First-principles data

| Compound | Case | Method | Remark | Result |
|---|---|---|---|---|
| amorphous InGaZnO4 generated with a cooling rate of 3 K/ps | O atom (neighbours Ga at 1.87 Å (which has 5 O), Zn at 2.05 Å (4 O), In at 2.14 Å (6 O), Zn at 2.17 Å (5 O); 3.65 Å from the defect) at interstitial H (charge -1; as H on metal; nearest metals In at 1.9 Å, Zn at 1.9 Å, Zn at 2.5 Å, In at 3.2 Å and In at 3.3 Å) | LAK ΔSCF on r2SCAN geometries | not checked against measurements; a learned potential made the glass; usually not the lowest form at this charge; includes a lasting rearrangement of the glass; without the cell's charged background, about 0.2 eV higher per unit of positive charge | EB(O 1s) − ⟨EB(O 1s, defect-free film)⟩ -0.85 eV |
| Si(111)–SiO2 interface | O atom (bonded to 2 Si at 1.62 to 1.64 Å with an angle of 120°; 1.6 Å from the defect's centre; 4.4 Å into the amorphous SiO2 from the interface) at a Si dangling bond (backed by three O) (charge 0; spin moment 1 μB; 4.8 Å into the amorphous SiO2 from the interface) in a stack | HSE06 ΔSCF | atoms' shifts narrowly missed their lab check; one small model of the interface; the mean of any spin-split line | O 1s binding energy shift with respect to the same atom without the defect -0.11 eV |